Computed values

Within DFT-HSE06, mercury zinc sulfide (Hg₂ZnS₃) (No. 36) is found to have a formation energy from the elements of -0.48 eV per atom.
Ti2VMo2 (I4/mmm) was studied in DFT-r2SCAN, where its formation energy from the elements equals -0.03 eV per atom.
As2 Mo2 O12 Sr1 (No. 14) was studied in DFT-r2SCAN, where its formation energy from the elements equals -1.98 eV per atom.
Cl1 Cs1 Mn2 O7 V2 (No. 28) was studied in r²SCAN+U, where its formation energy from the elements equals -2.31 eV per atom.
Within DFT-r2SCAN, 27R-SiC (R3m) is found to have a formation energy from the elements of -0.30 eV per atom. Experiment gives SiC (phase not stated) a formation enthalpy of -65.3 kJ/mol (298 K).
As1 Sc4 Te3 (No. 65) was studied in DFT-r2SCAN, where its formation energy from the elements equals -1.40 eV per atom.
Within r²SCAN+U, Cu2NiSiO5 (C2/c) is found to have a formation energy from the elements of -1.47 eV per atom.
Within DFT-r2SCAN, Ag1 In1 Po4 Zn2 (No. 121) is found to have a formation energy from the elements of -0.25 eV per atom.
Within DFT-r2SCAN, intermetallic Co₂Al₅ (No. 194) is found to have a formation energy from the elements of -0.41 eV per atom. Measurements on Co2Al5 (P63/mmc) find a formation enthalpy of -0.434 eV/atom (298 K).
Within DFT-HSE06, In6 O12 Te1 (No. 148) is found to have a formation energy from the elements of -1.51 eV per atom.
InSb2Se4 (R-3m) was studied in r²SCAN+rVV10, where its formation energy from the elements equals -0.33 eV per atom.
niobium vanadium carbide (NbV₂C₂) (No. 166) was studied in DFT-r2SCAN, where its formation energy from the elements equals -0.57 eV per atom.
Fe5Sn (P-3m1) was studied in DFT-r2SCAN, where its formation energy from the elements equals 0.05 eV per atom.
La2Pd2In (P4/mbm) was studied in DFT-r2SCAN, where its formation energy from the elements equals -0.90 eV per atom.
strontium platinum silicide (Sr₃Pt₃Si) (No. 59) was studied in DFT-r2SCAN, where its formation energy from the elements equals -0.90 eV per atom.
As1 In1 Te1 Zn1 (No. 31) was studied in DFT-r2SCAN, where its formation energy from the elements equals -0.47 eV per atom.